First-principles data

According to TM, VAgCd₂ (P4/mmm, #123) has a net magnetic moment of 0.00 μB/atom. At the PBEsol level, NbZrVS₆ (P3m1, #156) shows a net magnetic moment of 0.12 μB/atom. At the r²SCAN level, KNaPuCl₆ (Cm, #8) (biaxially strained by +1% in the (001) plane) shows a net magnetic moment of 0.44 μB/atom. According to LDA, Co₂Al₃ (I4/mmm, #139) has a net magnetic moment of 0.11 μB/atom. According to r²SCAN+rVV10, W₂VSnS₈ (Imm2, #44) (biaxially strained by -2.25% in the (010) plane) has a net magnetic moment of 0.11 μB/atom. At the r²SCAN+rVV10 level, YFe2Ge2 (I4/mmm) shows a net magnetic moment of 1.05 μB/atom. At the MS-B86bl level, Hf₄ZrCo₅ (P4/mmm, #123) shows a net magnetic moment of 0.50 μB/atom. According to SCAN, Nb₃WFe₂ (P4/mmm, #123) (ferromagnetic (110) planes stacked antiferromagnetically) has a net magnetic moment of 0.00 μB/atom. At the PBEsol level, cubic Heusler Mn₃Ge (remark: doubtful) shows a net magnetic moment of 0.26 μB/atom. In the lab, Mn3Ge (D0_22, I4/mmm) shows a saturation moment per atom of 0.23 μB (298 K, composition Mn3.4Ge). At the PBEsol level, Fe₃Co₃Mn₂ (Fmmm, #69) (remark: doubtful) shows a net magnetic moment of 0.14 μB/atom. At the HSE06 level, CeBiTe (P4/nmm, #129) (biaxially strained by -1.5% in the (100) plane) shows a net magnetic moment of 0.33 μB/atom. According to r²SCAN, Mn₂Fe₃Pt₂Ni (Pmm2, #25) (remark: not the ground state) has a net magnetic moment of 2.34 μB/atom.